Computed values

A Cd atom occupying a Ga lattice site in CaRh<sub>2</sub>GaGe (space group #107) (1 in 5) was studied in HSE, where its energy of substitution equals 1.66 eV.
Within MS-PBEl, InGa<sub>2</sub>P<sub>2</sub>Sb (space group #8) (remark: doubtful: it includes the strain energy of another functional's geometry) is found to have a heat of formation of -0.19 eV per atom.
The (001) surface of AuBi (space group Fddd) (11.6 Å film) was studied in r²SCAN, where its ⟨d<sub>NN</sub>⟩ equals 2.856 angstrom, its geometric slab thickness excluding atomic radii equals 8.854 angstrom and its shortest interatomic contact equals 2.817 angstrom.
copper(II) metasilicate (space group #51) was studied in optB86b-vdW+U (remark: not the ground state), where its maximum site-projected spin moment equals 0.763 μB.
the BaCuBiAs(100) surface (space group #129) (6.5 Å film) was studied in GGA-PBEsol, where its specific surface energy equals 0.71 J/m^2.
The (010) surface of Ba2GeBi2 (space group C2/m) (9.2 Å film) was studied in GGA-PBEsol (remark: doubtful), where its work function equals 3.16 eV.
A neutral Pd vacancy (site 2 of 2) in PtPd3Se8 (space group C2/m) (36-atom cell) was studied in r2SCAN+rVV10, where its D(E) averaged from about 0.4 eV below to about 0.4 eV above E<sub>F</sub> equals 0.330 states/eV per atom.
Within r²SCAN, Cd substituting for Ga (5-fold site) in La2Au4ZnGa3 (space group P-4m2) (1 in 12) is found to have a lattice parameter along the a axis of 4.487 angstrom, a length of lattice vector c of 10.43 angstrom, a mean distance between the dopant and its 5 nearest neighbours of 2.768 angstrom and a relative change in mean atomic volume of 0.970 %.
HfPtNiIn (space group F-43m) was studied in LDA (remark: doubtful: it includes the strain energy of another functional's geometry), where its heat of formation equals -0.65 eV per atom.
A Bi atom occupying a Te lattice site (site 3 of 3) in 1T'-tantalum(IV) telluride (space group #12) (1 in 18) was studied in M06-SX, where its D(E) averaged from about 0.4 eV below to about 0.4 eV above E<sub>F</sub> equals 0.273 states/eV per atom.
Within r2SCAN+rVV10, a neutral Si-site vacancy (next to 2 Ge and 2 Si) in ordered Ge<sub>0.25</sub>Si<sub>0.75</sub> (space group #59) (32-atom cell, Si-rich) is found to have an energy of formation of 3.58 eV.
Within SevenNet-0 (machine-learned potential), Ni5Al (space group Pmmn) is found to have a bulk modulus B<sub>0</sub> of 204 GPa.
Within r²SCAN, the (100) surface of SrCa2Cu9 (space group C2/m) (8.4 Å film) is found to have a ⟨d<sub>NN</sub>⟩ of 2.581 angstrom, a geometric slab thickness excluding atomic radii of 7.417 angstrom and a shortest interatomic contact of 2.451 angstrom.
Within LDA, a Lu atom occupying an Y lattice site in α-yttrium dicarbide (1 in 8) (remark: doubtful: it includes the strain energy of another functional's geometry) is found to have an energy of substitution of 0.18 eV.
A nanosheet of ordered WSe<sub>1.5</sub>Te<sub>0.5</sub> (space group #10) (1 layer) was studied in r2SCAN+D3(BJ)-ATM, where its cleaving energy equals 0.33 J/m^2.
Sn substituting for V in NaCaVO4 (space group Cmcm) (1 in 4) was studied in r²SCAN, where its calculated HOMO-LUMO gap equals 0.000 eV.
A (11-20) film of Ga4BP4Sb (about 8 Å thick (on the ordered crystal's own axes), with N for the outermost P) was studied in GGA-PBEsol, where its CBM depth below vacuum equals 4.17 eV.
BaMg2AuAg (space group I4mm) was studied in GGA-PBEsol, where its bulk modulus B<sub>0</sub> equals 46 GPa.
CdHgSeTe (space group #26) was studied in r2SCAN+SOC (remark: doubtful: it includes the strain energy of another functional's geometry), where its heat of formation equals -0.44 eV per atom.
Within GGA-PBEsol, an In atom occupying a Zn lattice site in chalcopyrite zinc tin diarsenide (space group #122) (1 in 8) is found to have a calculated HOMO-LUMO gap of 0.000 eV.
HfTi<sub>2</sub>C<sub>2</sub>N (space group #156) was studied in PET-OMat-S (machine-learned potential), where its heat of formation equals -1.22 eV per atom.
the YCu<sub>4</sub>As<sub>2</sub>(100) surface (space group #136) (11.0 Å film) was studied in r²SCAN, where its work function equals 4.63 eV.
The (101) surface of Ti5GeSb2 (space group I4/mcm) (11.5 Å film) was studied in GGA-PBEsol, where its work function equals 3.91 eV.
Ga substituting for Zn (6-fold site) in TaZn2 (space group P63/mmc) (4.17% Ga) was studied in r²SCAN (remark: doubtful: the average over energy may be far from the value at the Fermi level itself, and can even change the other way), where its D(E) averaged from about 0.4 eV below to about 0.4 eV above E<sub>F</sub> equals 0.458 states/eV per atom.